Computed values

hexagonal CuPdCo4 in #174
functional: PET-OMat-S (machine-learned potential)
c44: 63.37 GPa
Poisson's ratio ν_H in the Hill approximation: 0.323
longitudinal sound speed in the polycrystalline material: 5.402 km/s
transverse elastic wave velocity in the polycrystal: 2.763 km/s
Debye temperature from elastic constants: 404.5 K

trigonal Ga2Al4As3Bi3 in #156
functional: DFT (LDA)
E_f: -0.10 eV per atom